DFT results

crystal, symmetry, system, theory, remark, result, expt.
ZrBaTe3, Pnma, "temperature: 300, grain: 20", "Boltzmann equation in PET-MAD, on a structure that the potential relaxed and DFT didn't", -, mean phonon thermal conductivity κph at room temperature and 20 nm grain size from the Boltzmann transport equation with a machine-learned interatomic potential 0.696 W/(m·K), -
Mg5Pd10Si16, F-43m, (311) surface, r²SCAN, -, E_surf 1.31 J/m2, -
InBi3Se6, R3m, -, HSE06, -, calculated Eg (direct) 0.82 eV, -
(001)-oriented ordered HgTe0.25Se0.5S0.25 surface, I-42m, -, r²SCAN+rVV10, -, E_surf 0.25 J/m2, -
InMg2CuSe4, Cm, -, r²SCANh, -, net magnetization 0.00 Bohr magnetons per atom, -
BiTmO3, R3c, -, PBE0, 4f levels left out, calculated Eg (direct) 5.34 eV, -
Ba4P, Fdd2, -, r²SCAN, -, B0 13 GPa, -
W2TiO8, C2/m, -, r²SCAN+rVV10, -, "κph,a (300 K, r2SCAN BTE) 4.08 W/(m·K); b-axis lattice thermal conductivity at room temperature from the Boltzmann transport equation with r2SCAN 5.17 W/(m·K); κL,c(300 K) from DFT (r2SCAN) + phonon BTE 2.24 W/(m·K); MFP below which phonons contribute 50% of κ_lat at room temperature (r²SCAN, BTE) 15.1 nm; average LTC at room temperature excluding isotope scattering, from r2SCAN Boltzmann transport calculations 3.87 W/(m·K); proportion of heat-carrying phonon scattering due to four-phonon interactions in an r2SCAN BTE calculation at room temperature 13.8 %", -
Ni3Co3Mn4Si2, P-6m2, -, r²SCAN, -, calculated VBM–CBM gap 0.00 eV, -
Ag2Ba2Se3, C2/m, -, r²SCAN+rVV10, -, G 14 GPa; Young's modulus (Y) 38 GPa, -
(10-1)-oriented Al2Ca3P4 surface, C2/c, -, r²SCAN+rVV10, -, E_surf 0.77 J/m2, -
purple gold (Al2Au), -, -, "the bands' velocities (r²SCAN, with PBEsol's spin-orbit correction)", -, "unscreened free-carrier plasma energy (r2SCAN meta-GGA, any SOC correction included) 7.04 eV", -
SnCu4Mn, F-43m, -, r²SCAN, -, mass per unit volume 8.56 g/cm3; energy relative to the most stable decomposition products 2 meV/atom; cohesion energy 3.71 eV per atom; density of states at the Fermi level 0.15 per eV per atom, -
CuZr2Si4, Cmcm, -, linear response in r²SCAN, -, λep 0.29, -
GaNaS2, I-42d, -, HSE06, -, net magnetization 0.00 Bohr magnetons per atom, -
BN, F-43m, -, r²SCAN, -, "largest eigenvalue of κ_lat (r2SCAN, phonon BTE, T = 300 K) 849.88 W/(m·K)", -
ZrHf5N3, C2/m, -, "r²SCAN, from the Fermi surface", -, directionally averaged Drude plasma energy 3.96 eV, -
(001)-oriented SnIn2 surface, C2/m, -, r²SCAN+rVV10, -, WF 4.20 eV, -
Ti2CAs, P6_3/mmc, -, "r²SCAN, from the Fermi surface", -, directionally averaged Drude plasma energy 4.17 eV, -
corundum-type Ta2Mg4O9, P-3c1, -, HSE06, -, ε(0) 12.1, "static permittivity 14 (ceramic, at microwave frequency)"
BeZnS2, R3m, -, r²SCAN, -, r2SCAN electronic dielectric constant 5.19, -
GaCd2CuTe4, I-42m, -, r²SCAN+rVV10, -, lowest zone-centre optical mode frequency 43 cm⁻¹; highest Γ-point phonon frequency including LO–TO splitting 206 cm⁻¹; Pekar factor 1/ε∞ − 1/ε_0 0.0226, -
GaBa2GeN, P2_1/m, -, r²SCAN, -, B0 44 GPa, -
CdSnAsP, I212121, (101) surface, r²SCAN, -, E_surf 0.62 J/m2, -
Sr3CaHg, Cm, -, "r²SCAN, with independent particles", -, "optical constant k of the film at 193 nm 1.14; film n at 193 nm 0.85; layer thickness d (OD = 3, λ = 193 nm) 99 nm", -
HoScOs, Pnma, (201) surface, r²SCAN, -, WF 3.19 eV, -
Au3Sc2Ca, P4/mmm, -, "r²SCAN, harmonic", -, "min. optical phonon freq. at Γ (DFT-r2SCAN, neg. if imag.) 48 cm⁻¹; frequency of the top phonon branch at Γ at the r2SCAN level, ignoring LO-TO splitting 225 cm⁻¹; min. cell-doubling phonon freq. (r2SCAN, imaginary as negative) 14 cm⁻¹; most negative vibrational frequency with the r2SCAN meta-GGA (0 if all frequencies are real) 0 cm⁻¹; phonon cutoff frequency from r2SCAN 250 cm⁻¹; r²SCAN mean phonon frequency 120 cm⁻¹", -
Ag4GeO4, P4_2/n, -, Boltzmann equation in r²SCAN, -, "ratio of coherence conductivity κc to total lattice thermal conductivity κL at room temperature (BTE with the r2SCAN functional) 32.57 %; κL,max/κL,min at room temperature (r2SCAN, BTE) 1.61; smallest principal value of the lattice thermal conductivity tensor at room temperature from the Boltzmann transport equation with r²SCAN 0.60 W/(m·K); mean phonon Γ/ω at room temperature (r2SCAN BTE) 6.00 %; Tr(κL)/3 at room temperature from DFT (r2SCAN) and the Boltzmann transport equation 0.85 W/(m·K)", -
Ru4Ti3Si, P4/mmm, -, r²SCAN, -, formation energy -0.88 eV per atom, -
PdNi2Sc6, Immm, -, "r²SCAN, for the best-conducting or the mean polarisation", above a zero of ε1 at 0.64 eV that is too damped to count, lowest plasmon energy (best-conducting or mean polarization) 12.93 eV, -
NaSr2Au4, R-3m, -, G₀W₀@r²SCAN, -, excited-electron lifetime at 2 eV from one-shot GW 4.1 fs; G0W0 electron inelastic scattering length at 2 eV 1.98 nm; G0W0 electron inelastic scattering length at 5 eV 0.7 nm; quasihole lifetime at 2 eV from one-shot GW 6.9 fs; hot-hole inelastic mean free path λh at 2 eV from one-shot GW 3.6 nm, -
Al3Se4, P-43m, "wavelength: 633, thickness: 10", GGA-PBEsol, -, minimum plasma energy over polarizations 3.93 eV; second-highest principal plasma energy divided by the highest 1; optical transmission window width above the lowest-energy plasmon 1.11 eV; optical reflectance for 633 nm light 4 %; plasmonic quality factor −ε1/ε2 at 633 nm 0.00; CIE L* 38, -